{"formula": "amorphous SiO2 surface with OH at an areal density of 4.1 nm⁻²", "case": "Cl atom (in AlCl2; bonded to Al) of the adsorbed product of the step O-H* + AlCl3 → O-AlCl2* + HCl, adsorbate coverage of 0.69 per nm²", "xc": "r²SCAN ΔSCF on r²SCAN+rVV10 geometries", "remark": "its lab check passed, but had no case like this; one small patch, and a learned potential made the glass; the surface is metastable, as it has a lower form; the product may have lower forms", "Cl 2p3/2 binding energy (referenced to the vacuum level of the adsorbate-free surface, calibrated to one measured line) [eV]": 204.71}
{"formula": "F-terminated Si(100)-(2×1) (one F per dimer atom)", "case": "Cl atom (in Cl3Hf; bonded to Hf; one of 3 alike) of reacted HfCl4 (split into Cl3FHf (with F from the slab, on F) and Cl (on Si)), adsorbate coverage of 0.85 per nm²", "xc": "r²SCAN ΔSCF on r²SCAN+rVV10 geometries", "remark": "its lab check passed, but had no case like this; other products may be lower", "Cl 2p3/2 binding energy (referenced to the vacuum level of the adsorbate-free surface, calibrated to one measured line) [eV]": 204.83}
{"formula": "clean (010) face of orthorhombic NiSi (Pnma, shortest axis b)", "case": "Cl atom (bonded to Hf) of intact adsorbed HfCl4, adsorbate coverage of 0.89 per nm²", "xc": "RPBE ΔSCF on r²SCAN+rVV10 geometries", "remark": "its lab check passed, but had no case like this; the thin slab distorts; the surface is metastable, as it has a lower form", "binding energy E_b of the chlorine 2p3/2 level with respect to the Fermi energy after calibration to one experimental line [eV]": 198.82}
{"formula": "bare Ru(0001)", "case": "Cl atom (in Cl3Mo; bonded to Mo, and to 2 Ru of the surface) of the adsorbed product of the step MoCl4* → MoCl3* + Cl* (earlier: MoCl5 dissociates at its bond to Cl), coverage 0.99 per nm²", "xc": "PBEsol ΔSCF on r²SCAN+rVV10 geometries", "remark": "its lab check passed, but had no case like this; the product may have lower forms", "binding energy E_b of the chlorine 2p3/2 level with respect to the Fermi energy after calibration to one experimental line [eV]": 198.82}
{"formula": "half-monolayer (2×1) phase of O in triply coordinated sites on Mo(110)", "case": "Cl atom (bonded to Mo; Cl-Mo 2.26 Å) of intact adsorbed MoCl5, adsorbate coverage of 0.89 per nm²", "xc": "PBEsol ΔSCF on r²SCAN+rVV10 geometries", "remark": "its lab check passed, but had no case like this; partly dissociated, with a bond stretched by over 18%; at best metastable, as a reacted form is lower; a charge-transfer final state, so the main line may lie higher", "binding energy E_b of the chlorine 2p3/2 level with respect to the Fermi energy after calibration to one experimental line [eV]": 198.01}
{"formula": "clean (-111) face of HfO2 in the monoclinic phase", "case": "Cl atom (bonded to Hf, and to Hf of the surface; one of 2 alike) of intact adsorbed HfCl4, adsorbate coverage of 0.76 per nm²", "xc": "PBEsol ΔSCF on r²SCAN+rVV10 geometries", "remark": "its lab check passed, but had no case like this; partly dissociated, with a bond stretched by over 18%", "Cl 2p3/2 binding energy (referenced to the vacuum level of the adsorbate-free surface, calibrated to one measured line) [eV]": 203.80}
{"formula": "bare Ir(111) slab", "case": "Cl atom (bonded to 3 Ir of the surface; one of 2 alike) of reacted Cl2 (split into 2 × Cl (on Ir)), adsorbate coverage of 0.98 per nm²", "xc": "r²SCAN ΔSCF on r²SCAN+rVV10 geometries", "remark": "other products may be lower", "binding energy E_b of the chlorine 2p3/2 level with respect to the Fermi energy after calibration to one experimental line [eV]": 198.79}
{"formula": "bare β-Si3N4(0001)", "case": "Cl atom (bonded to Si of the surface) of reacted AlMe2Cl (split into Al (on N), 2 × CH3 (on Si) and Cl (on Si)), coverage 0.67 per nm²", "xc": "r²SCAN ΔSCF on r²SCAN+rVV10 geometries", "remark": "its lab check passed, but had no case like this; the surface is metastable, as it has a lower form; other products may be lower", "Cl 2p3/2 binding energy (referenced to the vacuum level of the adsorbate-free surface, calibrated to one measured line) [eV]": 205.07}
{"formula": "amorphous Al2O3 with 7.2 F atoms/nm²", "case": "Cl atom (bonded to Hf; one of 4 alike) of intact adsorbed HfCl4, adsorbate coverage of 0.90 per nm²", "xc": "PBEsol ΔSCF on r²SCAN+rVV10 geometries", "remark": "its lab check passed, but had no case like this; one small patch, and a learned potential made the glass; the surface is metastable, as it has a lower form; at best metastable, as a reacted form is lower", "Cl 2p3/2 binding energy (referenced to the vacuum level of the adsorbate-free surface, calibrated to one measured line) [eV]": 204.59}